First-principles data

interstitial hydrogen in amorphous indium zinc oxide (In:Zn = 1:2), sample #3, 156 atoms
functional: DD-PBE0 + transition-state theory with r2SCAN prefactors
remark: a learned potential made the glass; the activation energy is too high, to judge by measurements
activation energy of the defect's diffusivity (charge +1, 100 to 400 °C): 1.14 eV
log10 of the diffusivity's Arrhenius prefactor in cm²/s (charge +1, 100 to 400 °C): -1.4

O vacancy in amorphous In–Zn–O with a cation ratio In:Zn of 5:1, sample #2, 174 atoms
functional: HISS + transition-state theory with r2SCAN prefactors
remark: a learned potential made the glass; not checked against measurements
activation energy of the defect's diffusivity (charge +2, 100 to 400 °C): 1.09 eV
log10 of the diffusivity's Arrhenius prefactor in cm²/s (charge +2, 100 to 400 °C): -0.9